Q: What does DFT-PBE give for GeHf5N8 in Pm?
A: The softest optical mode frequency at q = 0 (negative if unstable) is 74.62 cm-1, the average ε∞ is 6.579 and the directionally averaged long-wavelength refractive index is 2.565.

Task: estimate the GFN1-xTB (tight binding) result for ordered WS0.75Se1.25 in Cm (-1.5% biaxial strain parallel to (100)) (remark: doubtful).
Answer: directional harmonic mean hole mass ⟨1/mh*⟩⁻¹ 0.823 m_e

Q: What does DFT-PBE give for ordered ZnS0.5Se0.25Te0.25 in P3m1 (P3m1 chemical order, 40% hetero-pairs)?
A: The relative energy taking the P3m1 atomic ordering with 20% unlike-species pairs as zero is 0.844 meV per atom.

Q: What does DFT-r2SCAN give for Ba3HfTi2O9 in Pmm2 (+0.8% biaxial strain in the (001) plane)?
A: The maximum distance from Hf to its first-shell neighbors is 2.124 angstrom and the εzz (z normal to the (001) plane) is -0.649 %.

Task: estimate the rigid-ion Morse (force field) result for ordered Ge0.5Sn0.5O2 in P63mc.
Answer: average volume per atom 24.7 Å³ per atom

Q: What does PBEsol+D3(BJ) give for Al2SeS in R3m?
A: The compression modulus is 38 GPa.

Q: What does PBEsol+D3 give for buetschliite (K2CaC2O6) (+3% biaxial strain parallel to (0001))?
A: The conduction-band effective mass is 0.98 m_e.

Task: estimate the DFT-PBEsol result for Ga2NP in Pmn21.
Answer: ρ_calc 5.013 g/cm3, average distance from each atom to its closest neighbor 2.054 angstrom, unit-cell parameter a 3.483 angstrom, lattice constant b 6.156 angstrom, lattice parameter c 5.699 angstrom and average distance from the Ga site to the atoms in its nearest-neighbour shell 2.029 angstrom

Q: What does DFT-HSE06 give for AlB2N3 in Amm2?
A: The calculated minimum direct band gap is 3.837 eV.

Q: What does DFT-PBE give for B2 TiRu in Pm-3m (remark: without LO-TO splitting)?
A: The highest phonon wavenumber at q = 0 (without LO–TO splitting) is 219 cm-1.

Q: What does r²SCAN+D3(BJ) give for B1 GeC?
A: The average volume per atom is 10.1 Å³ per atom.

Task: estimate the DFT-PBE result for Cu2Te in Fm-3m (remark: doubtful).
Answer: N(E) within ~0.2 eV of EF 0.059 states/eV per atom

Task: estimate the PBE+D3(BJ) result for CuZn2GaS4 in I-42m (+2% uniaxial deformation along [001], cell otherwise fixed).
Answer: conduction-band effective mass 0.15 m_e

Q: What does MACE-MPA-0 (machine-learned potential) give for MnNi in P-6m2 (remark: not the ground state; without LO-TO splitting)?
A: The highest phonon wavenumber at q = 0 (without LO–TO splitting) is 247 cm-1.

Task: estimate the revPBE result for ordered Sn0.5Ge0.5Si2N4 in Pm (remark: doubtful: it includes the strain energy of another functional's geometry).
Answer: formation energy from the elements -0.39 eV atom⁻¹

Task: estimate the SevenNet-l3i5 (machine-learned potential) result for ordered SnGe0.5Si1.5P4 in Pm.
Answer: formation energy from the elements -0.01 eV atom⁻¹

Q: What does PBE0@PBE give for AlB3N4 in Pmm2 (external pressure of 3 GPa)?
A: The calculated minimum direct band gap is 4.645 eV.

Q: What does DFT-r2SCAN give for Ta2MoCN2 in Amm2?
A: The unit-cell parameter a is 2.891 angstrom, the lattice constant b is 9.144 angstrom, the lattice parameter c is 5.170 angstrom, the ρ_calc is 12.10 g/cm3, the average distance from each atom to its closest neighbor is 2.064 angstrom and the distance from tantalum to the closest atom in its first coordination shell is 2.170 angstrom.

Task: estimate the DFT-r2SCAN result for Be2Zn3S4Se in R3m (uniaxial [11-20] strain of +2.4%).
Answer: directional harmonic mean hole mass ⟨1/mh*⟩⁻¹ 0.529 m_e

Q: What does WC give for Ni in Fm-3m?
A: The net magnetic moment μ is 0.65 Bohr magnetons per atom.
When it is measured, the saturation moment per atom is 0.606 μB (extrapolated to 0 K).

Task: estimate the revPBE result for NbNiSi in F-43m (remark: without LO-TO splitting).
Answer: highest phonon wavenumber at q = 0 (without LO–TO splitting) 292 cm-1

Q: What does DFT-PBEsol give for 6H-ZnS (starting from P63mc structure 1)?
A: The unit-cell parameter a is 3.787 angstrom, the lattice parameter c is 18.59 angstrom, the ρ_calc is 4.205 g/cm3, the average distance from each atom to its closest neighbor is 2.320 angstrom and the d_min(Zn–any atom) is 2.319 angstrom.
Experiment gives ZnS (P63mc) a = 3.82, c = 18.72 Å (6H) and a density of 4.099 g/cm³ (6H).

Q: What does WC give for CuScO2 in P-6m2?
A: The N(E) within ~0.2 eV of EF is 0.254 states/eV per atom and the average band velocity magnitude at EF is 2.171 10⁵ m/s.

Task: estimate the PBE+D3(BJ) result for ordered In0.25Ga0.75Te0.5Se0.5 in P3m1 (-0.8% biaxial strain parallel to (0001)).
Answer: calculated Eg 0.49 eV